Formula	Space group	System	Method	Remark	Result
titanium ruthenium oxide Ti3Ru2O11	P-1	-	r2SCAN	-	largest local moment 1.44 Bohr magnetons; μ_0M_s 0.00 T; min(E_non-FM) − EFM -83.5 meV per magnetic atom
Ba2OSe	Pmmn	-	r²SCAN+rVV10 with the gap of HSE06, with independent particles	-	193 nm k value of the film 1.27; film refractive index at 193 nm 2.21
magnesium nickel oxide MgNiO2	R-3m	temperature: 300	Boltzmann equation in r²SCAN+U	without scattering by spins	directionally averaged κL at 300 K (BTE, r2SCAN+U) 25.84 W m-1 K-1; lowest directional κL at 300 K (r²SCAN+U) 22.7 W m-1 K-1; lattice thermal conductivity anisotropy κ_max/κ_min at 300 K (r2SCAN+U, BTE) 1.21
Rb2Tl2HgMn5Te8	Pccm	-	r²SCAN+rVV10	-	density 5.98 g/cm^3; energy above the convex hull of competing phases 14 meV atom⁻¹; cohesive energy 3.12 eV/atom
potassium copper selenide KCu2Se2	I4/mmm	spin-orbit: if heavy	r2SCAN	-	electrical resistivity due to phonon scattering at 300 K in the direction of highest conductivity (r²SCAN plus any spin-orbit coupling correction) 33.19 uOhm cm; r2SCAN electrical resistivity anisotropy ratio (max/min, including any SOC correction) 7.14; phonon-limited electrical resistivity at 77 K from the Ziman formula 9.14 uOhm cm; (1/ρ)(dρ/dT) of the phonon-limited resistivity at 300 K in r2SCAN with any SOC correction 0.348 % per K; Drude relaxation time at 300 K (r2SCAN, with any spin-orbit correction) 15.0 fs; r²SCAN intraband plasma frequency with spin-orbit coupling correction, if any 2.65 eV
calcium mercury titanium oxide Ca3HgTi4O12	P4_2mc	-	r²SCANh, of the electrons alone, at long wavelengths	-	Δn 0.086; real part of the refractive index 2.364
ScPt2Zn intermetallic	I4/mmm	spin-orbit: if heavy	the Boltzmann equation for a metal (r²SCAN, scaled by Ziman's formula, with PBEsol's spin-orbit correction)	-	phonon contribution to the resistivity at 77 K from Ziman's formula with the r2SCAN functional and any spin-orbit coupling (SOC) correction 1.56 uOhm cm
lithium calcium phosphate (LiCaPO4)	P31c	-	PBEsol	-	density 2.90 g/cm^3